Calculated properties

Ta6C2N (P312)
functional: PBEsol
N(E) within ~0.4 eV of E<sub>F</sub>: 0.337 states/eV per atom

Ba2NbRuO6 (Fm-3m), La substituting for Ba, 1 in 8
functional: r2SCAN
remark: doubtful: it includes the strain energy of another functional's geometry
energy of substitution: -1.25 eV

WMoSe<sub>3</sub>S (P3m1, No. 156)
functional: LDA (VWN)
remark: doubtful: it includes the strain energy of another functional's geometry
excess enthalpy over a mechanical mixture of P-6m2 WMoSe<sub>4</sub> and P-6m2 WMoS<sub>4</sub>: 13.20 meV atom⁻¹

beta-trisilicon tetranitride, carbon dopant on a nitrogen site (site 1 of 2), substitution level 1/16
functional: revPBE
theoretical largest E<sub>g</sub> near the Fermi energy: 2.484 eV
theoretical HOMO-LUMO gap: 0.460 eV
measured: undoped Si3N4 (amorphous): band gap 5.0 eV (approximate value)

HgZnSeS (P3m1)
functional: PET-OMAD-S (machine-learned potential)
C<sub>44</sub>: 19.11 GPa
Poisson's ratio (Voigt–Reuss–Hill average): 0.342
polycrystalline longitudinal sound velocity: 3.601 km s⁻¹
isotropic aggregate V<sub>S</sub>: 1.766 km s⁻¹
elastic Debye temperature θ<sub>D</sub>: 205.7 K

AgTlTe(010) (Pnma, No. 62), slab thickness = 4.9 Å
functional: PBE
remark: doubtful: the cells may differ in a second way, such as a distortion that only some of them made, so their differences needn't come from the stated change
ionisation energy: 3.71 eV

cadmium aluminum oxide (I4<sub>1</sub>/amd, No. 141), thallium dopant on a cadmium site, substitution level 1/4
functional: HSE06
theoretical largest E<sub>g</sub> near the Fermi energy: 2.534 eV
theoretical HOMO-LUMO gap: 0.000 eV

HfTiN<sub>2</sub> (P4/mmm, No. 123)
functional: PBEsol
enthalpy of formation: -1.94 eV per atom